SrNiCd2 (space group Cmcm, No. 63)
functional: r2SCAN
ρ_calc: 6.74 g cm⁻³
formation energy ΔE_cp relative to the most competing phases: 94 meV per atom
cohesive energy per atom: 2.34 eV per atom
total DOS at the Fermi energy: 0.55 per eV per atom

PbBiAuF8 (space group I-4, No. 82)
functional: r2SCAN
ρ_calc: 5.69 g cm⁻³
formation energy ΔE_cp relative to the most competing phases: 163 meV per atom
cohesive energy per atom: 3.37 eV per atom

AcTeSe (space group P4/nmm, No. 129)
functional: LDA
ρ_calc: 8.21 g cm⁻³
total DOS at the Fermi energy: 0.16 per eV per atom

Rb3TaO4 (space group I-42m, No. 121)
functional: r2SCAN+rVV10
ρ_calc: 4.72 g cm⁻³
cohesive energy per atom: 5.18 eV per atom

L21 Ni2TaAl
functional: r2SCAN
ρ_calc: 10.34 g cm⁻³
formation energy ΔE_cp relative to the most competing phases: 13 meV per atom
cohesive energy per atom: 5.69 eV per atom
total DOS at the Fermi energy: 0.51 per eV per atom

Ta3RhH (space group P42/mmc)
functional: r2SCAN+rVV10
ρ_calc: 15.31 g cm⁻³
formation energy ΔE_cp relative to the most competing phases: 77 meV per atom
cohesive energy per atom: 6.84 eV per atom
total DOS at the Fermi energy: 0.57 per eV per atom

baddeleyite-type NbON
functional: r2SCAN
ρ_calc: 6.35 g cm⁻³
formation energy ΔE_cp relative to the most competing phases: -68 meV per atom
cohesive energy per atom: 6.68 eV per atom

LuNiCd4 (space group Cmcm, No. 63)
functional: r2SCAN
ρ_calc: 9.26 g cm⁻³
formation energy ΔE_cp relative to the most competing phases: 44 meV per atom
cohesive energy per atom: 2.38 eV per atom
total DOS at the Fermi energy: 0.46 per eV per atom

Pr2Ni5B4 (space group C2/m)
functional: r2SCAN
ρ_calc: 7.50 g cm⁻³
formation energy ΔE_cp relative to the most competing phases: -1 meV per atom
total DOS at the Fermi energy: 0.46 per eV per atom

NaSbS2 (space group P2/c, No. 13)
functional: r2SCAN
ρ_calc: 3.64 g cm⁻³
cohesive energy per atom: 3.13 eV per atom
expt.: NaSbS2 (β, NaCl type, high-temperature modification, Fm-3m): density = 3.6 g/cm³ (X-ray density)

NaIrPbH6 (space group F-43m, No. 216)
functional: r2SCAN
ρ_calc: 6.94 g cm⁻³
formation energy ΔE_cp relative to the most competing phases: -42 meV per atom
cohesive energy per atom: 3.00 eV per atom

YGaO (space group Cmcm, No. 63)
functional: r2SCAN+rVV10
ρ_calc: 5.36 g cm⁻³
formation energy ΔE_cp relative to the most competing phases: 139 meV per atom
cohesive energy per atom: 5.72 eV per atom
total DOS at the Fermi energy: 0.18 per eV per atom

SrThN2 (space group R-3m, No. 166)
functional: r2SCAN+rVV10
ρ_calc: 7.97 g cm⁻³
formation energy ΔE_cp relative to the most competing phases: -184 meV per atom
cohesive energy per atom: 6.09 eV per atom

LiClO4 (space group Pna21, No. 33)
functional: r2SCAN
ρ_calc: 2.46 g cm⁻³
cohesive energy per atom: 3.02 eV per atom
expt.: LiClO4 (orthorhombic, Pnma): density = 2.428 g/cm³

SrTa2N4 (space group P2/c, No. 13)
functional: r2SCAN+rVV10
ρ_calc: 8.21 g cm⁻³
formation energy ΔE_cp relative to the most competing phases: 11 meV per atom
cohesive energy per atom: 6.77 eV per atom

half-Heusler ZrIrSb
functional: r2SCAN+rVV10
ρ_calc: 10.71 g cm⁻³
formation energy ΔE_cp relative to the most competing phases: -327 meV per atom
cohesive energy per atom: 6.55 eV per atom

B2 YPd
functional: PBE
ρ_calc: 7.46 g cm⁻³
formation energy ΔE_cp relative to the most competing phases: 33 meV per atom
cohesive energy per atom: 4.83 eV per atom
total DOS at the Fermi energy: 0.62 per eV per atom

B2 TiFe
functional: r2SCAN
ρ_calc: 6.79 g cm⁻³
cohesive energy per atom: 4.90 eV per atom
total DOS at the Fermi energy: 0.187 per eV per atom
expt.: density = 6.5 g/cm³ (CsCl type)

Th2B (space group R-3m)
functional: r2SCAN
ρ_calc: 9.92 g cm⁻³
formation energy ΔE_cp relative to the most competing phases: 201 meV per atom
cohesive energy per atom: 6.10 eV per atom
total DOS at the Fermi energy: 1.14 per eV per atom

LiScCu2Sb2 (space group R3m, No. 160)
functional: HSE06
ρ_calc: 6.03 g cm⁻³

NaGeBrF2 (space group P21/m, No. 11)
functional: r2SCAN
ρ_calc: 3.17 g cm⁻³
formation energy ΔE_cp relative to the most competing phases: 63 meV per atom
cohesive energy per atom: 3.66 eV per atom

Li2WO4 (space group I-42m, No. 121)
functional: r2SCAN
ρ_calc: 4.65 g cm⁻³
cohesive energy per atom: 5.57 eV per atom

ThRuGa (space group P-62m, No. 189)
functional: r2SCAN
ρ_calc: 11.07 g cm⁻³
cohesive energy per atom: 5.67 eV per atom
total DOS at the Fermi energy: 0.662 per eV per atom

KCuAu2S2 (space group P21/m, No. 11)
functional: PBEsol
ρ_calc: 6.30 g cm⁻³